silicon dangling bond back-bonded to three N atoms with an O atom added, near the interface of Si3N4 on the polar faces of Al0.25Ga0.75N, 1.0 Å into amorphous Si3N4 from interface 2 (N face, (000-1), of Al0.25Ga0.75N) / r2SCAN (remark: one site in one model; a metastable level in HSE06; a lower structure may be missing; the passivant also bonds to other atoms; its rebonding leaves an atom further out short of a bond; the same calculation in HSE06 missed its lab check) / thermodynamic charge-state transition energy (+1/0) from the valence band top of Al0.25Ga0.75N: 2.21 eV
interstitial O near SiO2 on polar Al0.25Ga0.75N faces, 0.3 Å into the amorphous SiO2 from interface 2, the N face, (000-1), of Al0.25Ga0.75N against SiO2, bonded to 1 Ga + 1 O + 1 Si at charge +2, bonded to 1 Ga + 1 Si at charge -2 / HSE06 (remark: one site in one model; a metastable level; not converged with the cell's size; an unsure charge correction; its depth differs with its charge; this method missed its lab check) / thermodynamic charge-state transition energy (-1/-2) from the valence band top of Al0.25Ga0.75N: 1.02 eV / CTL (-1/-2) depth below the Al0.25Ga0.75N CBM: 2.70 eV / -1/-2 trap level above the valence band edge of amorphous SiO2: 1.88 eV / (-1/-2) charge transition level below the CBM of amorphous SiO2: 5.60 eV
N dangling-bond defect (two N–Ga back bonds, one N–Al) after F addition, in the interfacial region of Al2O3 on Al0.25Ga0.75N(0001), in the Al0.25Ga0.75N, 1.3 Å away from interface 2 with Al2O3, nitrogen face (000-1) / r2SCAN (remark: one site in one model; a lower structure may be missing; the passivant doesn't stay bonded at the defect; the defect moves or rebonds away from this site; the same calculation in HSE06 missed its lab check) / thermodynamic charge-state transition energy (0/-1) from the valence band top of Al0.25Ga0.75N: 0.61 eV / thermodynamic charge-state transition energy (-1/-2) from the valence band top of Al0.25Ga0.75N: 1.55 eV